Calculated properties

* a-InGaZnO4 (low density, 5.24 g/cc), Zn atom (bonded to 4 O; 3.63 Å from the defect) at an O vacancy (charge +2; the missing O was bonded to 2 Ga and 1 Zn; nearest metals Zn at 2.8 Å, Ga at 3.0 Å, Ga at 3.1 Å, Ga at 3.1 Å and Zn at 3.1 Å): LAK on r2SCAN geometries (remark: such values missed their lab check; a learned potential made the glass; includes a lasting rearrangement of the glass) ⁶⁷Zn quadrupole coupling C_Q (eQV_zz/h) 24.5 MHz